With DFT (LDA), we obtain for LiAsCO (space group Cmcm) a V/N of 16.7 Å^3/atom.

Calculations on AuHfTi (space group P4/nmm) with DFT-PBEsol yield a V/N of 18.1 Å^3/atom.

With hybrid DFT (HSE06), we obtain for MgNb₂O₅ (space group Cmcm) a V/N of 12.4 Å^3/atom.

Calculations on BaLaSi₂Zn₂ (space group P3̄m1) (-2% biaxial strain parallel to (0001)) with DFT-PBEsol yield a V/N of 23.1 Å^3/atom.

Calculations on B3AlPSb3 (space group R3m) with PET-OMAD-S (machine-learned potential) yield a V/N of 18.3 Å^3/atom.

Calculations on B₂MgS₄ (space group I4/m) with DFT (r2SCAN) yield a V/N of 17.5 Å^3/atom.

With DFT-PBEsol, we obtain for BaInOSr₂ (space group P4/mmm) a V/N of 28.7 Å^3/atom.

With hybrid DFT (HSE06), we obtain for MgZrIrTl (space group F-43m) a V/N of 18.1 Å^3/atom.

With optB86b-vdW, we obtain for CuLaY₄ (space group P4/mmm) a V/N of 28.4 Å^3/atom.

With HSE12+SOC, we obtain for BaCaSe2 (space group P63/mmc) a V/N of 30.8 Å^3/atom.

Calculations on CdHgSTe (space group Pmm2) with Stillinger-Weber (force field) yield a V/N of 29.0 Å^3/atom.

Calculations on In4AlNSb4 (space group R3m) with DFT-PBEsol yield a V/N of 29.4 Å^3/atom.

Calculations on Al₂BaGa₂O₈Sr (space group P3̄) (-0.5% biaxial strain parallel to (0001)) with PET-MAD-S 1.6 (machine-learned potential) yield a V/N of 13.9 Å^3/atom.

Calculations on CsCaBr₃ (cesium calcium bromide) (space group P4/mbm) with r²SCAN+D4+SOC yield a V/N of 36.5 Å^3/atom.

With HISS+SOC, we obtain for B₂CaS₄ (space group Cccm) a V/N of 17.9 Å^3/atom.

Calculations on Nb₃Ta₂Ti (space group P4/mmm) (ε_[110] = -3%, uniaxial) with OFR2 yield a V/N of 17.5 Å^3/atom.